HSE run on Ti2Cr2CN3 [R-3m] finished: calculated VBM–CBM gap = 0.0 eV
HISS run on TlInF3 [I4/mmm] finished: calculated VBM–CBM gap = 4.2 eV
HSE run on Mg2TaN3 [C2/m], (010) surface, 13.9 Å film finished: calculated VBM–CBM gap = 1.2 eV
HSE run on Cs2AgAuCl6 [I4/mmm] finished: calculated VBM–CBM gap = 1.8 eV